## unsupported 8-cation-layer (111) slab cleaved from ferroelectric o-ZrO2 (Pca21), c as polar axis, positive polar surface functionalized with OH⁻ and negative one with H⁺, areal density 1 per 46 Å² each
r²SCAN+rVV10 results
remark: not checked against measurements
surface stress along the cell's 7.17 Å edge (positive if tensile): 5.16 N/m
surface stress perpendicular to the cell's 7.17 Å edge (positive if tensile): 2.78 N/m
magnitude of the shear surface stress along the cell's 7.17 Å edge: 0.13 N/m